{"compound": "TaSiC2", "space_group": "P63mc", "system": "(11-20) surface, 8.0 Å film", "method": "DFT (PBEsol)", "work function [eV]": 4.02}
{"compound": "TiPdSi2 (100)", "space_group": "Pmn2_1", "system": "5.9 Å thick film", "method": "DFT (PBE)", "work function [eV]": 4.58}
{"compound": "NbMo2", "system": "(10-10) film, ~12 Å thick ({211} of the parent cubic lattice), outermost Mo replaced by W", "method": "DFT (PBEsol)", "work function [eV]": 4.24}
{"compound": "NbW2Mo3 (010)", "space_group": "Amm2", "system": "6.8 Å thick film", "method": "DFT (PBEsol)", "work function [eV]": 4.49}